Computed values

| Formula | Symmetry | System | Theory | Index of refraction of the film at 248 nm | Extinction coefficient k of the film at 248 nm |
|---|---|---|---|---|---|
| Ca2FeCrO5 | No. 62 | gap: own, wavelength: 248, period: 100, width: 30, height: 150 | r2SCAN+U, with independent particles | 2.15 | 0.64 |
| Gd6WO12 | R-3 | gap: own, wavelength: 248, period: 100, width: 30, height: 150 | r2SCAN with the gap of VASP's r2SCAN, with independent particles | 2.35 | 0.64 |
| La4ZrN5 | I4 | gap: HSE06, wavelength: 248, period: 100, width: 30, height: 150 | PBEsol, with independent particles | 2.59 | 1.49 |
| crednerite CuMnO2 | - | gap: own, wavelength: 248, period: 100, width: 30, height: 150 | r2SCAN+U, with independent particles | 2.36 | 1.48 |
| Mg3IrO6 | No. 148 | gap: own, wavelength: 248, period: 100, width: 30, height: 150 | r2SCAN, with independent particles | 1.99 | 0.31 |
| Ni3(AsO4)2 | Cmce | gap: G0W0, wavelength: 248, period: 100, width: 30, height: 150 | r2SCAN+U with the gap of VASP's G0W0 from r2SCAN, with independent particles | 2.56 | 0.33 |
| Sr2FeTaO6 | No. 14 | gap: G0W0, wavelength: 248, period: 100, width: 30, height: 150 | r2SCAN with the gap of VASP's G0W0 from r2SCAN, with independent particles | 2.51 | 1.15 |
| Ba5Au4 | No. 64 | gap: HSE06, wavelength: 248, period: 100, width: 30, height: 150 | PBEsol, with independent particles | 1.74 | 1.93 |
| Sr2BiRhO6 | No. 12 | gap: own, wavelength: 248, period: 100, width: 30, height: 150 | r2SCAN with the gap of VASP's r2SCAN, with independent particles | 1.81 | 1.12 |
| AgHgAsO4 | No. 43 | gap: own, wavelength: 248, period: 100, width: 30, height: 150 | r2SCAN, with independent particles | 2.06 | 0.58 |
| ZnNi2O4 | I41/a | gap: own, wavelength: 248, period: 100, width: 30, height: 150 | r2SCAN with the gap of VASP's r2SCAN, with independent particles | 1.95 | 1.46 |
| MgNiTe2 | P-3m1 | gap: own, wavelength: 248, period: 100, width: 30, height: 150 | r2SCAN, with independent particles | 2.76 | 2.16 |
| SnTaS2 | No. 194 | gap: HSE06, wavelength: 248, period: 100, width: 30, height: 200 | r2SCAN, with independent particles | 2.72 | 1.59 |
| TiCu | P4/nmm | gap: HSE06, wavelength: 248, period: 100, width: 30, height: 150 | PBEsol, with independent particles | 1.19 | 2.45 |
| In6ReO12 | R-3 | gap: own, wavelength: 248, period: 100, width: 30, height: 150 | r2SCAN, with independent particles | 1.87 | 0.64 |
| PrMgGa | No. 189 | gap: HSE06, wavelength: 248, period: 100, width: 30, height: 150 | PBEsol, with independent particles | 1.35 | 2.44 |
| Sr2Ca2Bi2O | No. 139 | gap: own, wavelength: 248, period: 100, width: 30, height: 150 | r2SCAN with the gap of VASP's r2SCAN, with independent particles | 2.16 | 1.98 |
| ZnTeO3 | No. 61 | gap: G0W0, wavelength: 248, period: 100, width: 30, height: 150 | r2SCAN with the gap of G0W0 from r2SCAN, with independent particles | 2.30 | 0.00 |
| chalcopyrite LiGaTe2 | - | gap: G0W0, wavelength: 248, period: 100, width: 30, height: 150 | r2SCAN with the gap of G0W0 from r2SCAN, with independent particles | 2.89 | 1.46 |
| gamma-Nb4N3 | I4/mmm | gap: HSE06, wavelength: 248, period: 100, width: 30, height: 150 | PBEsol, with independent particles | 1.96 | 2.02 |
| Zr6CN3 | No. 146 | gap: HSE06, wavelength: 248, period: 100, width: 30, height: 210 | r2SCAN, with independent particles | 2.51 | 1.79 |
| Ti2ZnIn | No. 123 | gap: HSE06, wavelength: 248, period: 100, width: 30, height: 150 | PBEsol, with independent particles | 2.40 | 2.53 |
| Li5Cu2Ni3O10 | No. 2 | gap: HSE06, wavelength: 248, period: 100, width: 30, height: 225 | r2SCAN with the gap of HSE06, with independent particles | 2.30 | 1.66 |
| CuCrSnS4 | No. 91 | gap: HSE06, wavelength: 248, period: 100, width: 30, height: 150 | r2SCAN with the gap of HSE06, with independent particles | 2.52 | 1.27 |